Calculated properties

| Compound | Case | Method | Remark | Result |
|---|---|---|---|---|
| t-HfO2 (space group P42/nmc) co-doped with 6.25% La and 3.12% Ce on cation sites plus 1.56% compensating V_O per O site | stress-free, Hf29La2CeO63 SQS supercell, one configuration | r²SCAN+rVV10 | the tetragonal cell is distorted, and is tetragonal only on average | Z*(La), mean 4.27 e; Z*(Hf), mean 5.23 e; Z*(Ce), mean 5.24 e; Z*(O), mean -2.63 e |
| t-Hf0.5Zr0.5O2 (space group P42/nmc) co-doped with 6.25% La and 3.12% Ti on cation sites plus 1.56% compensating V_O per O site | stress-free, Zr15Hf14La2TiO63 SQS supercell, one configuration | r²SCAN+rVV10 | the tetragonal cell is distorted, and is tetragonal only on average | Z*(La), mean 4.25 e; Z*(Hf), mean 5.29 e; Z*(Zr), mean 5.38 e; Z*(Ti), mean 4.78 e; Z*(O), mean -2.67 e |
| La-doped m-Hf0.5Zr0.5O2 (P21/c), 18.8 cat% La, with 4.69% compensating O vacancies | stress-free, Hf13Zr13La6O61 SQS supercell, one configuration | r²SCAN+rVV10 | - | Z*(La), mean 4.24 e; Z*(Hf), mean 5.11 e; Z*(Zr), mean 5.14 e; Z*(O), mean -2.60 e |
| La-doped m-ZrO2 (P21/c), 6.25 cat% La, with 1.56% compensating O vacancies | epitaxial constraint: polar phase (001), biaxial strain -2%, orientation of lowest energy for this phase, 1 SQS, Zr30La2O63 | r²SCAN+rVV10 | - | Z*(La), mean 4.36 e; Z*(Zr), mean 5.29 e; Z*(O), mean -2.66 e |